compound	space group	case	method	remark	energy of substitution [eV]
LaAs₅	No. 11	P substitutional on As (5-fold site), substitution level 1/30	DFT-r2SCAN	-	0.08
Ga₃In₄P₆As	No. 160	Ge substitutional on P (site 1 of 6), substitution level 1/18	DFT-PBEsol	doubtful: it relaxed to a cell whose proportions differ from the given one's by over 8%	1.04
L12 Rh₃Ta	-	Ru substitutional on Ta, substitution level 1/8	MACE-MPA-0 (machine-learned potential)	-	3.06
PtCu3	Pm-3m	Hf substituting for Cu, 1 in 24	DFT-PBEsol	-	-1.91